Formula	Space group	Theory	Result	measured
alpha-Pt2Si(101) slab	-	r2SCAN+rVV10	work function 5.01 eV	Pt2Si (I4/mmm): work function 5.6 eV (approximate mid-value of reported values)
CuMn15Se15At	Cm	HSE06	theoretical VBM–CBM gap 2.53 eV	-